amorphous InGaZnO4 (cooled at 270 K/ps), O atom (bonded to 1 Ga and 3 Zn; 2.98 Å from the defect) at interstitial H (charge -1; as H on metal; nearest metals Zn at 1.7 Å, In at 1.8 Å, Zn at 2.9 Å, Ga at 3.2 Å and In at 3.4 Å) by r2SCAN meta-GGA (remark: not checked against measurements; a learned potential made the glass; usually not the lowest form at this charge; includes a lasting rearrangement of the glass; without the cell's charged background, about 0.2 eV higher per unit of positive charge; with the core hole its sign may differ) => initial-state O 1s binding energy relative to the average for oxygen in the defect-free film 0.51 eV, initial-state contribution to the O 1s binding energy shift, referenced to the same atom with no defect present 0.28 eV
amorphous In-Ga-Zn-O (In:Ga:Zn = 4:1:1), O atom (bonded to 3 In and 1 Zn; 3.98 Å from the defect) at an O vacancy (charge +2; the missing O was bonded to 3 In and 1 Ga; nearest metals In at 2.2 Å, In at 2.3 Å, In at 2.4 Å, Ga at 2.4 Å and In at 3.1 Å) by r2SCAN meta-GGA (remark: not checked against measurements; a learned potential made the glass; without the cell's charged background, about 0.2 eV higher per unit of positive charge; with the core hole its sign may differ) => initial-state O 1s binding energy relative to the average for oxygen in the defect-free film 0.22 eV, initial-state contribution to the O 1s binding energy shift, referenced to the same atom with no defect present 0.28 eV
amorphous In-Ga-Zn-O (In:Ga:Zn = 1:2:1), O atom (bonded to 1 In, 1 Ga and 2 Zn; to 1 Ga and 2 Zn without the defect; 3.78 Å from the defect) at an O vacancy holding one H (charge -1; as H on metal; the missing O was bonded to 1 In, 2 Ga and 1 Zn; nearest metals Zn at 1.8 Å, In at 2.2 Å, Ga at 2.4 Å, Ga at 3.1 Å and Zn at 3.4 Å) by r2SCAN meta-GGA (remark: not checked against measurements; a learned potential made the glass; it may ionize in a larger cell; metals trap two of the electrons, and in HSE06 such forms are almost never as stable as charge +1; without the cell's charged background, about 0.2 eV higher per unit of positive charge; with the core hole its sign may differ) => initial-state O 1s binding energy relative to the average for oxygen in the defect-free film -0.04 eV, initial-state contribution to the O 1s binding energy shift, referenced to the same atom with no defect present 0.32 eV
a-InZnO (In:Zn = 1:1), O atom (bonded to 3 In and 1 Zn; 3.50 Å from the defect) at interstitial H (charge -1; as a hydroxyl; nearest metals Zn at 2.5 Å, In at 2.6 Å, In at 2.7 Å, Zn at 2.8 Å and In at 2.8 Å) by r2SCAN meta-GGA (remark: not checked against measurements; a learned potential made the glass; it may ionize in a larger cell; metals trap two of the electrons, and in HSE06 such forms are almost never as stable as charge +1; includes a lasting rearrangement of the glass; without the cell's charged background, about 0.2 eV higher per unit of positive charge; with the core hole its sign may differ) => initial-state O 1s binding energy relative to the average for oxygen in the defect-free film 0.08 eV, initial-state contribution to the O 1s binding energy shift, referenced to the same atom with no defect present -0.42 eV
a-InGaO (In:Ga = 1:1), O atom (bonded to 3 In and 1 Ga; 3.93 Å from the defect) at an O vacancy holding one H (charge -1; as H on metal; the missing O was bonded to 3 In; nearest metals In at 1.7 Å, In at 1.9 Å, In at 2.4 Å, Ga at 3.4 Å and In at 3.4 Å) by r2SCAN meta-GGA (remark: not checked against measurements; a learned potential made the glass; metals trap two of the electrons, and in HSE06 such forms are almost never as stable as charge +1; without the cell's charged background, about 0.2 eV higher per unit of positive charge; with the core hole its sign may differ) => initial-state O 1s binding energy relative to the average for oxygen in the defect-free film -0.64 eV, initial-state contribution to the O 1s binding energy shift, referenced to the same atom with no defect present 0.02 eV
amorphous Ga-Zn oxide (Ga:Zn = 1:1), O atom (bonded to 4 Zn; 3.59 Å from the defect) at an O vacancy (charge 0; the missing O was bonded to 1 Ga and 2 Zn; nearest metals Ga at 1.4 Å, Zn at 1.6 Å, Zn at 2.2 Å, Ga at 3.1 Å and Ga at 3.5 Å) by r2SCAN meta-GGA (remark: not checked against measurements; a learned potential made the glass; with the core hole its sign may differ) => initial-state O 1s binding energy relative to the average for oxygen in the defect-free film 0.09 eV, initial-state contribution to the O 1s binding energy shift, referenced to the same atom with no defect present -0.04 eV
amorphous In-Ga-Zn-O (In:Ga:Zn = 2:2:1), O atom (bonded to 4 In; 3.46 Å from the defect) at interstitial H (charge -1; as a hydroxyl; nearest metals Ga at 2.7 Å, In at 2.7 Å, In at 2.8 Å, In at 2.9 Å and In at 3.1 Å) by r2SCAN meta-GGA (remark: not checked against measurements; a learned potential made the glass; metals trap two of the electrons, and in HSE06 such forms are almost never as stable as charge +1; without the cell's charged background, about 0.2 eV higher per unit of positive charge; with the core hole its sign may differ) => initial-state O 1s binding energy relative to the average for oxygen in the defect-free film -0.28 eV, initial-state contribution to the O 1s binding energy shift, referenced to the same atom with no defect present -0.26 eV
amorphous In-Ga-Zn oxide (In:Ga:Zn = 2:3:1), O atom (bonded to 2 In, 1 Ga and 1 Zn; 3.82 Å from the defect) at an O vacancy holding one H (charge +1; as H on metal; the missing O was bonded to 2 In, 1 Ga and 1 Zn; nearest metals Ga at 1.8 Å, In at 2.1 Å, Zn at 2.5 Å, In at 2.5 Å and In at 3.6 Å) by r2SCAN meta-GGA (remark: not checked against measurements; a learned potential made the glass; without the cell's charged background, about 0.2 eV higher per unit of positive charge; with the core hole its sign may differ) => initial-state O 1s binding energy relative to the average for oxygen in the defect-free film 0.36 eV, initial-state contribution to the O 1s binding energy shift, referenced to the same atom with no defect present 0.02 eV
a-InZnO (In:Zn = 1:2), O atom (bonded to 4 In; 3.14 Å from the defect) at an O vacancy holding one H (charge +1; as H on metal; the missing O was bonded to 3 In and 1 Zn; nearest metals Zn at 2.1 Å, In at 2.1 Å, In at 2.6 Å, In at 3.1 Å and In at 3.2 Å) by r2SCAN meta-GGA (remark: not checked against measurements; a learned potential made the glass; without the cell's charged background, about 0.2 eV higher per unit of positive charge; with the core hole its sign may differ) => initial-state O 1s binding energy relative to the average for oxygen in the defect-free film -0.23 eV, initial-state contribution to the O 1s binding energy shift, referenced to the same atom with no defect present 0.22 eV
a-InGaO (In:Ga = 2:1), O atom (bonded to 2 In and 2 Ga; 3.48 Å from the defect) at interstitial H (charge +1; as a hydroxyl; nearest metals Ga at 2.4 Å, In at 2.4 Å, Ga at 2.6 Å, Ga at 2.6 Å and In at 2.8 Å) by r2SCAN meta-GGA (remark: not checked against measurements; a learned potential made the glass; includes a lasting rearrangement of the glass; without the cell's charged background, about 0.2 eV higher per unit of positive charge; with the core hole its sign may differ) => initial-state O 1s binding energy relative to the average for oxygen in the defect-free film 0.60 eV, initial-state contribution to the O 1s binding energy shift, referenced to the same atom with no defect present -0.29 eV
amorphous Ga2O3, O atom (bonded to 3 Ga; 3.89 Å from the defect) at an O vacancy (charge 0; the missing O was bonded to 2 Ga; nearest metals Ga at 1.3 Å, Ga at 1.6 Å, Ga at 3.0 Å, Ga at 3.5 Å and Ga at 3.7 Å) by r2SCAN meta-GGA (remark: not checked against measurements; a learned potential made the glass; includes a lasting rearrangement of the glass; with the core hole its sign may differ) => initial-state O 1s binding energy relative to the average for oxygen in the defect-free film 0.11 eV, initial-state contribution to the O 1s binding energy shift, referenced to the same atom with no defect present 0.05 eV
a-GaZnO (Ga:Zn = 1:2), O atom (bonded to 1 Ga and 2 Zn; 3.24 Å from the defect) at an O vacancy holding one H (charge +1; as H on metal; the missing O was bonded to 2 Ga and 2 Zn; nearest metals Ga at 1.7 Å, Zn at 2.5 Å, Zn at 2.7 Å, Zn at 3.4 Å and Ga at 3.6 Å) by r2SCAN meta-GGA (remark: not checked against measurements; a learned potential made the glass; includes a lasting rearrangement of the glass; without the cell's charged background, about 0.2 eV higher per unit of positive charge; with the core hole its sign may differ) => initial-state O 1s binding energy relative to the average for oxygen in the defect-free film -0.41 eV, initial-state contribution to the O 1s binding energy shift, referenced to the same atom with no defect present -0.30 eV
amorphous In-Ga-Zn-O (In:Ga:Zn = 1:3:2), O atom (of a hydroxyl; neighbours Ga at 1.87 Å (which has 5 O); H at 0.969 Å; 0.97 Å from the defect) at interstitial H (charge -1; as a hydroxyl; nearest metals Ga at 2.4 Å, Zn at 2.6 Å, In at 3.0 Å, Ga at 3.1 Å and Zn at 3.3 Å) by r2SCAN meta-GGA (remark: not checked against measurements; a learned potential made the glass; metals trap two of the electrons, and in HSE06 such forms are almost never as stable as charge +1; includes a lasting rearrangement of the glass; without the cell's charged background, about 0.2 eV higher per unit of positive charge; with the core hole its sign may differ) => initial-state O 1s binding energy relative to the average for oxygen in the defect-free film 0.29 eV, initial-state contribution to the O 1s binding energy shift, referenced to the same atom with no defect present 1.09 eV
In<sub>2</sub>O<sub>3</sub> in the amorphous phase, O atom (bonded to 4 In; 2.67 Å from the defect) at an O vacancy holding two H (charge +2; as one H on metal and a hydroxyl; the missing O was bonded to 4 In; nearest metals In at 1.9 Å, In at 2.2 Å, In at 2.3 Å, In at 2.5 Å and In at 3.7 Å) by r2SCAN meta-GGA (remark: not checked against measurements; a learned potential made the glass; without the cell's charged background, about 0.2 eV higher per unit of positive charge; with the core hole its sign may differ) => initial-state O 1s binding energy relative to the average for oxygen in the defect-free film 0.13 eV, initial-state contribution to the O 1s binding energy shift, referenced to the same atom with no defect present 0.30 eV
amorphous In-Ga-Zn-O (In:Ga:Zn = 5:1:6), O atom (bonded to 1 In, 1 Ga and 1 Zn; 3.51 Å from the defect) at an O vacancy holding one H (charge +1; as H on metal; the missing O was bonded to 1 In, 1 Ga and 1 Zn; nearest metals Ga at 1.8 Å, In at 2.0 Å, Zn at 2.8 Å, In at 3.4 Å and Zn at 3.7 Å) by r2SCAN meta-GGA (remark: not checked against measurements; a learned potential made the glass; without the cell's charged background, about 0.2 eV higher per unit of positive charge; with the core hole its sign may differ) => initial-state O 1s binding energy relative to the average for oxygen in the defect-free film -0.20 eV, initial-state contribution to the O 1s binding energy shift, referenced to the same atom with no defect present -0.01 eV
amorphous In-Ga-Zn-O (In:Ga:Zn = 2:1:2), O atom (bonded to 3 In and 1 Ga; to 2 In and 1 Ga without the defect; 3.73 Å from the defect) at interstitial H (charge -1; as H on metal; nearest metals Zn at 1.6 Å, Ga at 1.8 Å, In at 3.0 Å, Zn at 3.5 Å and In at 3.5 Å) by r2SCAN meta-GGA (remark: not checked against measurements; a learned potential made the glass; usually not the lowest form at this charge; includes a lasting rearrangement of the glass; without the cell's charged background, about 0.2 eV higher per unit of positive charge; with the core hole its sign may differ) => initial-state O 1s binding energy relative to the average for oxygen in the defect-free film -0.30 eV, initial-state contribution to the O 1s binding energy shift, referenced to the same atom with no defect present 0.16 eV